Computed values

compound  space group  system  theory  result
tungsten digermanide (WGe2)  Pnma  p-type conduction  HSE06 + spin-orbit coupling  highest power factor over relaxation time (300 K) 2.0 ×10¹⁰ W/(m K² s); highest power factor over relaxation time (600 K) 6.3 ×10¹⁰ W/(m K² s); highest power factor over relaxation time (900 K) 9.7 ×10¹⁰ W/(m K² s)
Rb2LiFeF6  Fm-3m  -  r²SCAN+U  mean phonon frequency (Rb) 103 cm-1; mean phonon frequency (Li) 235 cm-1; mean phonon frequency (Fe) 277 cm-1; mean phonon frequency (F) 263 cm-1
hexagonal Fe3Ge  -  -  GGA-PBEsol  plasma energy (carriers by spin, majority) 3.1 eV; states at Fermi level (carriers by spin, majority) 0.22 per eV per atom; electron phonon coupling lambda (carriers by spin, majority) 0.20; transport electron phonon coupling (carriers by spin, majority) 0.21; plasma energy (carriers by spin, minority) 2.5 eV; states at Fermi level (carriers by spin, minority) 0.35 per eV per atom
CoPSe  Pbca  electrons  HSE06 + spin-orbit coupling  highest power factor over relaxation time (with a coefficient of at least 100 microvolt per K, 300 K) 5.6 ×10¹⁰ W/(m K² s)
chalcopyrite Ga2AsP  I-42d  -  r2SCAN meta-GGA  Frohlich mass (hole) 0.45 m_e; Frohlich mass (electron) 0.093 m_e
Na2Cu(NO3)4  P21/c  -  r2SCAN meta-GGA  mean phonon frequency (Na) 160 cm-1; mean phonon frequency (Cu) 201 cm-1; mean phonon frequency (N) 938 cm-1; mean phonon frequency (O) 480 cm-1
Sr3Se2S  P-3m1  negative charge carriers (e⁻)  r²SCAN + spin-orbit coupling  Seebeck coefficient at 600 K (doping 1e+18 per cm³) -583 μV/K; Seebeck coefficient at 600 K (doping 1e+19 per cm³) -386 μV/K; Seebeck coefficient at 600 K (doping 1e+20 per cm³) -197 μV/K; Seebeck coefficient at 600 K (doping 1e+21 per cm³) -60 μV/K
BaMo2O2(P2O7)2  P21/c  -  r²SCAN+U  rms displacement along one axis at 0 K (Ba) 0.046 Å; rms displacement along one axis at 0 K (Mo) 0.034 Å; rms displacement along one axis at 0 K (P) 0.041 Å; rms displacement along one axis at 0 K (O) 0.062 Å